Simulation summary

The recoil ejection of Cl from the surface of α-Al2O3(0001), initially bare, with O replaced by 2 Cl at 2.9 per nm² (kick along the outward normal to the Cl atom, which has 2 Cl-Al bonds to the surface and lies 0.24 Å below the highest atom, 1.37 nm² cell at 0 K, one trajectory after a recoil of 7.816 eV) was studied in r²SCAN molecular dynamics (remark: the fragment may still share charge with the slab where its flight was stopped), where its potential energy gained by the system at time 82.37 fs equals 5.73 eV.
Within ωB97X-D3(BJ), the initial complex formed between RuCl4 and N2H4 in the gas phase before protolytic cleavage to Ru(NH2NH)Cl3 and HCl (singlet) is found to have a distance between the H and Cl atoms that become bonded in the reaction of 2.61 Å and a H-Cl Mayer bond order (bond formed by the reaction) of 0.03.